Simulation summary

Within PBEsol, Au₄V₃Nb₅ in P1, triclinic (remark: doubtful: the cell and its end members may not have kept one structure) is found to have an energy of mixing from V2Au and Nb2Au in the C2/m structure of 21.89 meV/atom.